Computed values

monoclinic C4O2Se4 in P2_1/c was studied in rVV10, where its calculated minimum direct band gap equals 2.298 eV.

Within r2SCAN+D3(BJ), monoclinic As4Te5 in P2_1/m is found to have an average volume per atom of 32.9 Å^3/atom.

Within r2SCAN+D3(BJ), tetragonal Ag3ScGa2Se6 in I-4 (remark: doubtful: it includes the strain energy of another functional's geometry) is found to have a heat of formation of -0.71 eV per atom.

Within GFN1-xTB (tight binding), cubic rhodium in Fm-3m (+2.4% uniaxial strain along [111], other dimensions held) is found to have an energy difference ΔE with respect to the unstrained lattice of 8.287 meV per atom and a tension-positive uniaxial stress of 6.787 GPa.

Within r²SCAN, Al5N2As2Sb in R3m is found to have an average volume per atom of 18.4 Å^3/atom.

cubic TaW2Al in Fm-3m was studied in PET-OMat-S (machine-learned potential), where its lowest zone-centre optic mode frequency (negative when imaginary) equals 90.49 cm-1.

Within r²SCAN, rhombohedral Co4CuAl3 in R-3m (on the lattice of Rh4CuAl3) is found to have a D(E) averaged from about 0.2 eV below to about 0.2 eV above E_F of 0.643 states/eV per atom.

C18H10F2N2O4 in P-1 (at 2 GPa) was studied in PBEsol+D3(BJ), where its calculated band gap E_g equals 0.00 eV.

Within rVV10, monoclinic C3Br3N3 in C2/c (remark: doubtful) is found to have an electron effective mass m* of 1.73 m_e.

orthorhombic SiI3F in Pnma (at 4.5 GPa) was studied in HSE06+D3(BJ) (remark: doubtful), where its electron effective mass m* equals 0.68 m_e.

Within r²SCAN, monoclinic Tl4CdHgSe4 in P2/m is found to have an average volume per atom of 31.1 Å^3/atom.

Within GLLB-SC, anti-Ruddlesden–Popper Ca4Bi2O is found to have a calculated band gap E_g of 2.01 eV.

tetragonal LaAu2ZnIn in P4/nmm was studied in GGA-PBEsol, where its average volume per atom equals 22.1 Å^3/atom.

orthorhombic calcium iodide in Pnma was studied in GGA-PBEsol, where its transverse sound velocity v_t of the polycrystalline aggregate equals 1.240 km s⁻¹ and its elastic-constant Debye temperature T_D equals 120.1 K.

AlCo in Pnma (on the lattice of TiCo) was studied in rev-vdW-DF2, where its D(E) averaged from about 0.2 eV below to about 0.2 eV above E_F equals 1.018 states/eV per atom.

Within r²SCAN, LuInSc2Tl4Se8 in C2/m is found to have a reflectance R at λ = 589 nm of 31.53 %, a n(589 nm) of 3.547, a k at 589 nm of 0.213, a n(193 nm) of 1.158 and a k at 193 nm of 2.010.

Within GGA-PBEsol, hexagonal NbCo2 in P6_3/mmc (+0.8% biaxial strain in the (0001) plane) is found to have a unit-cell parameter a of 4.749 angstrom, a unit-cell parameter c of 7.605 angstrom, a density of 9.424 g/cm³, a mean nearest-neighbour (NN) spacing of 2.480 angstrom, a shortest center-to-vertex distance in the Co coordination polyhedron of 2.345 angstrom and a maximum distance from Co to its first-shell neighbors of 2.404 angstrom.

Within r2SCAN+D3(BJ), monoclinic C8H4N2Se2 in P2_1/c (at 1.5 GPa) is found to have a lowest zone-centre optic mode frequency (negative when imaginary) of 38.85 cm-1.

rhombohedral Sc4PdPt2Ga in R-3m (+1.5% uniaxial strain along [0001], other dimensions held) was studied in r²SCAN, where its calculated band gap E_g equals 0.00 eV.

Within LDA, cubic Au2CuSn in Fm-3m (at 4 GPa) is found to have a D(E) averaged from about 0.2 eV below to about 0.2 eV above E_F of 0.269 states/eV per atom and a Fermi velocity averaged over the Fermi surface of 9.090 10⁵ m/s.

Ga6BN2As5 in Cm was studied in WC (remark: doubtful: the gap is so narrow that the bands may be crossed or inverted), where its calculated minimum direct band gap equals 0.133 eV.

Mn5Pt4Au in P4/mmm was studied in GGA-PBEsol (remark: not the ground state), where its c33 equals 223.5 GPa, its c44 equals 102.8 GPa, its maximum site-projected spin moment equals 3.806 μ_B, its Poisson's ratio (Voigt–Reuss–Hill average) equals 0.333, its speed of sound (longitudinal, polycrystalline) equals 4.266 km s⁻¹ and its transverse sound velocity v_t of the polycrystalline aggregate equals 2.135 km s⁻¹.

Within HSEsol, tetragonal Ta2NbGa2 in P4/mbm is found to have a D(E) averaged from about 0.2 eV below to about 0.2 eV above E_F of 0.249 states/eV per atom.

C18H4Cl4P4S4 in P-1 was studied in r2SCAN+D3(BJ), where its density equals 1.978 g/cm³, its mean nearest-neighbour (NN) spacing equals 1.441 angstrom, its unit-cell parameter a equals 6.925 angstrom, its unit-cell parameter b equals 8.552 angstrom, its unit-cell parameter c equals 9.704 angstrom and its average of the 2 shortest interatomic distances from the P site equals 1.816 angstrom.